First-principles data

bare W(110) surface, reaction Mo(cht)(CO)3 → Mo(cht)(CO)2* + CO* (Mo(cht)(CO)3 = tricarbonyl(cycloheptatriene)molybdenum) at a full inhibitor layer of aniline (bound by aniline → C6H6N* + ½ H2; 2.7 per nm²), simulation cell cross-section 1.48 nm² by optB88-vdW//r²SCAN+rVV10 (remark: not checked against measurements) => reaction energy with the products still adsorbed, referenced to the separated reactants -1.50 eV
(101) face of α-cristobalite (SiO2) bearing 4.9 OCH3 groups per square nanometer, reaction OMe* + HfCl4 → Cl* + HfCl3(OMe), simulation cell cross-section 1.63 nm² by optB88-vdW//r²SCAN+rVV10 (remark: not checked against measurements) => reaction energy with the products still adsorbed, referenced to the separated reactants 0.02 eV, reaction energy between isolated reactants and isolated products 0.37 eV, E_des of the gaseous product 0.35 eV
OH-terminated amorphous HfO2 (6.7 OH nm⁻²), reaction C8H11O3Si* + H2O → C8H12O3Si + OH* at a full inhibitor layer of trimethoxy(phenyl)silane (bound by SiPh(OMe)3 + H* → SiC8H11O2* + CH4O; 2.5 per nm²), simulation cell cross-section 1.19 nm² by optB88-vdW//r²SCAN+rVV10 (remark: r2SCAN+rVV10 missed its lab check on layers' densities and losses; one patch of a glass that a learned potential made) => reaction energy with the products still adsorbed, referenced to the separated reactants 0.39 eV, reaction energy between isolated reactants and isolated products 1.20 eV, E_des of the gaseous product 0.81 eV
clean TiN(100), reaction [C4H9S]* + TiBr4 → Br* + [C4H9S]TiBr3 at a full inhibitor layer of butanethiol (bound by BuSH → C4H9S* + ½ H2; 5.6 per nm²), simulation cell cross-section 1.78 nm² by optB88-vdW//r²SCAN+rVV10 (remark: not checked against measurements; other bonds change too; the reference layer relaxed to a lower form) => reaction energy between isolated reactants and isolated products 1.63 eV
amorphous MoO3 with 4.1 OH per nm² (a model of molybdenum's native oxide), carrying the product of Mo(cht)(CO)3 → Mo(cht)(CO)2* + CO, reaction Mo(cht)(CO)2* + H2 → MoH(cht)(CO)2* + H* (with that H on an atom that held the fragment), simulation cell cross-section 1.46 nm² by optB88-vdW//r²SCAN+rVV10 (remark: not checked against measurements; one patch of a glass that a learned potential made; the precursor's own reaction is doubtful; the reference surface relaxed to a lower form; the surface rearranged as it relaxed) => reaction energy with the products still adsorbed, referenced to the separated reactants 0.10 eV
bare Ru(0001) surface, reaction Si(NCO)4 → Si(NCO)3* + NCO*, simulation cell cross-section 1.01 nm² by optB88-vdW//r²SCAN+rVV10 (remark: not checked against measurements) => E(adsorbed products) − E(separated reactants), with the surface annealed -1.93 eV
bare Cu(110) surface, reaction Ru(tmm)(CO)3 → C7H5O3Ru* + H* (by C-H scission; Ru(tmm)(CO)3 = tricarbonyl(trimethylenemethane)ruthenium), simulation cell cross-section 1.08 nm² by r²SCAN+rVV10 (remark: not checked against measurements) => reaction energy with the products still adsorbed, referenced to the separated reactants -2.16 eV
OH-terminated hexagonal La2O3(0001) at a coverage of 10.0 OH nm⁻², reaction MoCl5 → MoCl4* + Cl*, simulation cell cross-section 1.20 nm² by rev-vdW-DF2//r²SCAN+rVV10 (remark: not checked against measurements; other bonds change too; the slab has a lower form; the surface has many forms, and lower ones may exist) => reaction energy with the products still adsorbed, referenced to the separated reactants -3.89 eV
a-Si3N4 with 4.3 NH2/nm² and 4.3 NH/nm², reaction N-H* + Ru(acac)2(CO)2 → N-Ru(acac)(CO)2* + Hacac (Ru(acac)2(CO)2 = bis(acetylacetonato)dicarbonylruthenium), simulation cell cross-section 2.33 nm² by optB88-vdW//r²SCAN+rVV10 (remark: not checked against measurements; its edge-sharing tetrahedra may be unusually reactive; one patch of a glass that a learned potential made; the slab has a lower form) => reaction energy with the products still adsorbed, referenced to the separated reactants -0.21 eV, reaction energy between isolated reactants and isolated products 0.96 eV, E_des of the gaseous product 1.17 eV
amorphous WO3 surface bearing 4.1 OH groups per square nanometer, a model of the native oxide on W metal, reaction O-[C6H11]* + HfCl4 → O-HfCl3* + [C6H11]Cl at a full inhibitor layer of 3-hexyne (bound by hexyne + H* → C6H11*; 2.7 per nm²), simulation cell cross-section 1.46 nm² by HSE06-D3(BJ)//r²SCAN+rVV10 (remark: not checked against measurements; one patch of a glass that a learned potential made) => reaction energy with the products still adsorbed, referenced to the separated reactants 0.04 eV
bare Mo(110) surface, reaction Si(NCO)4 → Si(NCO)3* + NCO* at a full inhibitor layer of butanethiol (bound by BuSH → C4H9S* + ½ H2; 5.9 per nm²), less one molecule per cell,, simulation cell cross-section 1.54 nm² by r²SCAN+rVV10 (remark: not checked against measurements; the inhibitors move aside, over an unknown barrier) => reaction energy with the products still adsorbed, referenced to the separated reactants -1.12 eV
OH-terminated amorphous Al2O3 (7.2 OH nm⁻²), reaction O-[C6H12BO2]* + MoO2Cl2 → O-MoO2Cl* + [C6H12BO2]Cl at a full inhibitor layer of pinacolborane (bound by HBpin + H* → BC6H12O2* + H2; 2.7 per nm²), simulation cell cross-section 1.11 nm² by ωB97M-V//r²SCAN+rVV10 (remark: not checked against measurements; one patch of a glass that a learned potential made; the slab has a lower form) => reaction energy with the products still adsorbed, referenced to the separated reactants -0.11 eV, reaction energy between isolated reactants and isolated products 0.65 eV